Simulation summary

Si migration along the Si⁰–Si²⁺–O path at a rough Si(001)/SiO2 interface (entry 30, Si–Si bond length 2.35 Å, Si–O–Si bond angle 144°) by r2SCAN (CP2K, on a learned potential's structure) => formation energy relative to the atom in crystalline Si 4.75 eV